Computed values

NH2 on Ru(10-15) precovered with C7H11 (2,4-dimethylpentadienyl) at 1.2 per nm², 1.69 nm² cell, dmpd: 2,4-dimethylpentadienyl
functional: rev-vdW-DF2
nearest surface Ru distance from adsorbate N: 2.10 Å
d(N–H) in the adsorbate: 1.02 Å